[HSE06 on r2SCAN geometries] InGaZnO4 (amorphous, low density, 4.75 g/cm³), H atom (neighbours Zn at 1.63 Å (which has 2 O), In at 1.97 Å (5 O); nearest O at 2.86 and 2.88 Å) at an O vacancy holding one H (charge 0; as H on metal; the missing O was bonded to 2 In and 1 Zn; nearest metals Zn at 1.7 Å, In at 2.3 Å, In at 2.4 Å, Ga at 3.2 Å and Ga at 3.7 Å) (remark: not checked against measurements; a learned potential made the glass; this form is never the stable one in HSE06): ¹H a_iso = 83 MHz, smallest-magnitude principal value of the ¹H hyperfine tensor = 78.0 MHz, principal hyperfine parameter Aii of ¹H (second largest in magnitude) = 79.0 MHz, principal hyperfine parameter Aii of ¹H (largest in magnitude) = 92.0 MHz
[HSE06 on r2SCAN geometries] amorphous gallium zinc oxide with an atomic Ga:Zn ratio of 5:1, H atom (neighbours Ga at 1.65 Å (which has 3 O), Ga at 1.97 Å (4 O); nearest O at 2.53 and 2.53 Å) at an O vacancy holding one H (charge 0; as H on metal; the missing O was bonded to 2 Ga and 1 Zn; nearest metals Ga at 1.8 Å, Zn at 2.0 Å, Ga at 2.2 Å, Ga at 2.6 Å and Ga at 2.8 Å) (remark: not checked against measurements; a learned potential made the glass; this form is never the stable one in HSE06): ¹H a_iso = 113 MHz, smallest-magnitude principal value of the ¹H hyperfine tensor = 107 MHz, principal hyperfine parameter Aii of ¹H (second largest in magnitude) = 111 MHz, principal hyperfine parameter Aii of ¹H (largest in magnitude) = 120 MHz